First-principles data

We ran RPBE-D3//r2SCAN+rVV10 on hexafluorobutadiene adsorbed on hydroxylated wurtzite ZnO(0001), with 5.6 bridging OH per nm² (coverage 0.92 × 10¹⁴ cm⁻², molecular state) (remark: not checked against measurements; the slab has an unscreened polarization field; a bond of the surface opens) and found that its adsorption energy, negative when adsorption is favourable is -2.15 eV.
When Al(C2H5)2(Cp)* ⟶ Al(C2H5)2* + (Cp)* on Al/Ru-terminated RuAl (110) is calculated with r2SCAN+rVV10//rev-vdW-DF2 (remark: the same calculation in rev-vdW-DF2 missed its lab check; the slab's lower magnetic state isn't used), the ETS relative to the gas-phase reactant is -3.31 eV.
When the band of the antisymmetric Hf-Cl stretch of Cl bonded to Hf (one mode per cell) at the reacting site after the step Ge-O-H* + HfCl4 → Ge-O-HfCl3* + HCl (earlier: GeCl4 binds at O-H and loses Cl as HCl, then H2O replaces the grafted group's Cl with OH, releasing HCl (three times)) on α-cristobalite SiO2(101) with 4.9 single silanols per nm² (1.6 nm² cell) is calculated with r2SCAN+rVV10 (remark: the product may have lower forms), the average interatomic distance in the bonds that stretch is 2.421 Å and the Cartesian interatomic force constant along the bond is 8.4 eV/Å².
We ran r2SCAN+rVV10 on a surface O atom (bonded to 3 La, and to Si of the adsorbate; 0.6 Å above the adsorbate-free surface's top heavy atom) beside reacted SiHCl3 (split into Cl2HSi (on La and O) and Cl (on La)) on bare hexagonal La2O3(0001) (coverage 0.83 per nm²) (remark: other products may be lower) and found that its shortest O–La bond is 2.57 Å, its longest O–La bond is 2.70 Å and its d(O–Si_ads) is 1.60 Å.
We ran RPBE on r2SCAN geometries on vacancy-assisted rhodium migration in CTa in Fm-3m (substitutional on the Ta site, paired with a Ta vacancy, chemical potentials limited by the elemental phases or spontaneous vacancy formation, competing compounds neglected) (remark: the same calculation in r2SCAN missed its lab check; diffusion in real samples may be far faster) and found that its Q with thermal equilibrium vacancies (Ta-rich limit) is 6.59 eV and its Q with thermal equilibrium vacancies (C-rich limit) is 6.17 eV.
When B on Ga's site next to P on N's site in wurtzite GaN in P63mc (charge +1, spin 1/2, about Cs symmetry, nucleus: Ga with 4 N at 1.93 to 2.00 Å, 4.37 Å from the atom with the most spin, mean of 2 alike) is calculated with hybrid DFT (HSE06) (remark: this charge is never the stable one; the isotropic part lacks core polarization), the ⁶⁹Ga principal hyperfine coupling constant (smallest in magnitude) is -16.4 MHz, the ⁶⁹Ga A-tensor eigenvalue of intermediate magnitude is -24.1 MHz and the largest-magnitude principal value of the ⁶⁹Ga hyperfine tensor is -24.2 MHz.
We ran DFT (r2SCAN) on a Rh_Ce center in ceria (CeO2) in Fm-3m (remark: the spin is unsure) and found that its N_unpaired (q = +5) is 2, its N_unpaired (q = +4) is 1, its N_unpaired (q = +1) is 0.0, its N_unpaired (q = 0) is 1, its N_unpaired (q = -1) is 0.0 and its N_unpaired (q = -3) is 0.0.
We ran hybrid DFT (HSE06) on a Ge_Zn center in zinc blende SZn in F-43m (net spin moment: 0 μB for charge +2, 1 μB for charge +1) (remark: such values missed their lab check) and found that its PL band width W(0 K) for electron capture by the +2 state is 0.39 eV and its emission bandwidth at 0 K for hole capture by a center of charge +1 is 0.36 eV.
When Ti on Hf's site next to interstitial N in monoclinic HfO2 in P21/c (net spin 0 μB at charge +1 and 1 μB at charge 0, in a metastable form at charge 0) is calculated with DFT (r2SCAN) (remark: one charge is never the lowest (negative U)), the mass-weighted structural difference ΔQ = (Σ mi ΔR_i²)^½ between charge states +1 and 0 is 1.55 amu^½ Å and the maximum ionic displacement between the +1 and 0 charge states is 0.11 Å.
We ran DFT (r2SCAN) on an O atom (bonded to 3 Ga; 3.90 Å from the defect) at interstitial H (charge +1; as a hydroxyl; nearest metals Zn at 2.3 Å, Zn at 2.4 Å, Zn at 2.5 Å, Ga at 2.8 Å and Zn at 2.8 Å) in amorphous In-Ga-Zn oxide (In:Ga:Zn = 1:3:6) (remark: such values missed their lab check; a learned potential made the glass) and found that its oxygen-17 quadrupolar coupling C_Q is 4.41 MHz and its quadrupole asymmetry parameter η is 0.53.
When interstitial Ti in rock-salt PbSe in Fm-3m is calculated with hybrid DFT (HSE06) (remark: this charge state isn't settled), the Ti–Se nearest-neighbour bond length for charge +4 is 2.41 Å, the Ti–Se nearest-neighbour bond length for charge +3 is 2.51 Å and the Ti–Se nearest-neighbour bond length for charge +2 is 2.64 Å.
We ran ωB97M-V/SMD//B3LYP-D4 with no outer waters on the aqueous conversion of [CeF3(H2O)4] (distorted pentagonal bipyramidal, doublet) to [CeF3(H2O)2] (trigonal bipyramidal, doublet) (balanced by liquid water) (remark: not checked against measurements) and found that its standard free energy change ΔG° at 25 °C is -5.0 kJ/mol.